PBEsol + Boltzmann transport with a constant relaxation time predicts that B2 RhBe (after r2SCAN structural relaxation) (remark: the same calculation in r2SCAN missed its lab check on Hall coefficients for a constant mean free path) has a weak-field ordinary Hall coefficient at 295 K of 1.10 ×10⁻¹⁰ m³/C.
DFT-PBEsol predicts that a substitutional Ti dopant (Ti_Au) in fcc Au (remark: this method missed its lab check) has a principal value of the isotropic elastic dipole tensor, P (positive = expansive) of -1.5 eV.
DFT-r2SCAN predicts that an In atom (with a share of the trapped electrons; neighbours O at 2.11, 2.16, 2.25, 2.34 and 2.62 Å; nearest metal In at 2.98 Å; 2.4 Å from the defect) at an O vacancy (charge 0; the missing O was bonded to 4 In; nearest metals In at 2.0 Å, In at 2.1 Å, In at 2.3 Å, In at 2.4 Å and In at 3.5 Å) in amorphous In-Zn-O with In:Zn = 5:1 (remark: such values missed their lab check, which had only other elements; a learned potential made the glass; it may ionize in a larger cell) has a ¹¹⁵In quadrupolar coupling constant C_Q of 291 MHz and a quadrupolar asymmetry parameter η_Q of 0.36.
HSE06 (partly with r2SCAN force constants) + T-matrix and Boltzmann transport predicts that Li in an interstitial position (Li_i) in zinc-blende GaAs (space group F-43m, cubic) ([defect] = 1×10²⁰ cm⁻³, q = +1, ignoring scattering from mobile carriers) (remark: the same calculation in r2SCAN missed its lab check on dopants that give free carriers; the defect's scattering is probably a little low) has an average phonon-defect scattering rate at 0.5 THz due to force-constant changes only of 0.0018 ns⁻¹, an average phonon-defect scattering rate at 1 THz due to force-constant changes only of 0.046 ns⁻¹, an average phonon-defect scattering rate at 1.5 THz due to force-constant changes only of 0.46 ns⁻¹, an average phonon-defect scattering rate at 2 THz due to force-constant changes only of 6.0 ns⁻¹, an average phonon-defect scattering rate at 3 THz due to force-constant changes only of 30 ns⁻¹ and an average phonon-defect scattering rate at 4 THz due to force-constant changes only of 4.4 ns⁻¹.
ωB97M-V//ωB97X-D3(BJ) predicts that the gas-phase dissociative electron attachment e⁻ + InH(OtBu) → In(OtBu)⁻ + H (remark: not checked against measurements) has a thermochemical threshold at 0 K of 0.78 eV.
optB88-vdW//rev-vdW-DF2 gives the reaction Ru(tmm)(CO)3* + O* → Ru(tmm)(CO)2* + CO2* on Ru(0001) precovered with 10.1 O per nm² (1.59 nm² cell, tmm: trimethylenemethane) (remark: the same calculation in rev-vdW-DF2 missed its lab check on clean surfaces' barriers; the barrier may be far too high, as the path may not begin at the reactant's lowest pose; the barrier may be too low, as DFT didn't follow the whole path; DFT didn't follow the whole path) an activation energy relative to the separately adsorbed reactants of 1.74 eV.
ωB97M-V//ωB97X-D3(BJ) predicts that gaseous ZnF(OH) (name: fluoro(hydroxo)zinc) has an energy of the relaxed cation relative to the cation at the neutral geometry of -0.24 eV and an energy change of the anion on relaxation from the neutral geometry of -0.49 eV.
CCSD(T)//ωB97X-D3(BJ) predicts that the vapor-phase ligand metathesis of Sn(CH3)4 with AlH3 giving SnH(CH3)3 and AlH2(CH3) (remark: not checked against measurements; its basis overbinds saddles with such heavy atoms, so the barrier is probably too low) has an activation enthalpy at 298 K relative to the separated reactants on the singlet surface of 23.6 kJ mol⁻¹.
r2SCAN+rVV10 predicts that the reaction O-H* + Hf(NMe2)4 → O-Hf(NMe2)3* + HNMe2 (Hf(NMe2)4 = tetrakis(dimethylamido)hafnium) at a full inhibitor layer of benzotriazole (bound by benzotriazole + OH* → C6H4N3* + H2O; 2.1 per nm²), less one molecule per cell, on amorphous SiO2 film surface with an areal OH density of 4.1/nm² (1.45 nm² periodic slab model) (remark: one patch of a glass that a learned potential made; the reference layer relaxed to a lower form; the slab has a lower form) has a Bader net atomic charge of the reacting Hf at the saddle point of 2.48 e and a Bader net atomic charge of the reacting N at the saddle point of -1.26 e.
optB88-vdW//rev-vdW-DF2 predicts that cleavage of hydrogen from surface-bound CH3CH(CH3)NCH2, with CH3CH(CH3)NCH and H both staying adsorbed, on CoSi2(111) terminated by silicon (remark: the same calculation in rev-vdW-DF2 missed its lab check) has an activation barrier relative to the adsorbed reactant of 0.70 eV and a transition-state energy referenced to the vapour-phase reactant of -0.80 eV.
DFT (LDA) predicts that polar o-Hf0.5Zr0.5O2 with 6.25% of the cations replaced by Al and 1.56% of the O sites left vacant as compensation ((111) film with ε_xx = ε_yy = -1% in the film plane, one Hf15Zr15Al2O63 SQS supercell, homogeneous reversal, former spacer layers carrying the polarization afterwards and former polar layers acting as spacers) (remark: the same calculation in r2SCAN+rVV10 missed its lab check; real films switch at far lower fields) has an intrinsic E_c from the steepest slope of the path (forward) of 6.4 MV/cm and a backward intrinsic coercive field (maximum-slope estimate from the switching path) of 4.6 MV/cm.
r2SCAN+rVV10 predicts that wurtzite AlN with Ca on 8.33% of the cation sites and Zr on 8.33% of the cation sites ((0001) film at +1% biaxial strain, one quasi-random Al40Ca4Zr4N48 cell) has an effective coordination of Al atoms of 3.9, an average bond length of Al of 1.910 Å, an effective coordination of Ca atoms of 4.0, an average bond length of Ca of 2.264 Å, an effective coordination of Zr atoms of 4.1 and an average bond length of Zr of 2.078 Å.
LC-ωPBE-D3(BJ)/SMD//B3LYP-D4 predicts that peracetic acid (PAA) oxidation of the Si–Si bond of the Si model cluster SiH(SiH3)F–SiH3 in aqueous solution (with 3 extra water molecules treated explicitly, 1 mol L⁻¹ etchant, oxidation via a multistep mechanism) (remark: this method missed its lab check; the change with temperature is unreliable) has a log10 k (Eyring, per bond, k in s⁻¹, 80 °C, 1 M etchant) of -2.6.
optB86b-vdW predicts that a parallel bilayer of boron phosphide on MoS2 in AbA Ab stacking (stacking listed bottom to top, anions in uppercase, layers strained to a common in-plane lattice constant) (remark: not checked against measurements; sensitive to the choice of valence shells) has an energy relative to AbA Bc stacking of 43.60 meV per unit cell and an interlayer distance between facing atomic planes of 3.576 Å.
RPBE gives NiAl (space group Pm-3m, cubic) (tensile axis ∥ [100], all other σ_ij = 0) (remark: not checked against measurements; in r2SCAN an instability sets in before the peak) a nominal tensile strain at the stress maximum of 57.5 %.
r2SCAN+rVV10 gives a supported Al_2 cluster on bare m-HfO2(-111) (before reaction with the surface) (remark: this method missed its lab check; the heaped form may be barely stable, or a saddle) an energy of the heaped or upright form less the flat-lying form of 0.91 eV.